Calculated properties

Crystal  Space group  Functional  Result
Ra4CuO5  I4/m, tetragonal  r2SCAN+rVV10  largest atom-resolved magnetic moment 0.61 μ_B; magnetization 0.00 T; energy of the lowest non-ferromagnetic order relative to the ferromagnetic state -2 meV per magnetic atom
FeIr  Pm-3m, cubic  r²SCAN  theoretical density 15.41 g/cm3; formation energy ΔEcp relative to the most competing phases -58 meV per atom; cohesive energy 6.09 eV/atom; D(EF) 0.24 per eV per atom
CrNbO4  Pnc2  PBE  theoretical density 5.29 g/cm3; formation energy ΔEcp relative to the most competing phases 27 meV per atom; cohesive energy 6.29 eV/atom
KLuTi2O6  Pmc21, orthorhombic  r2SCAN+U  volume 11.4 Å^3/atom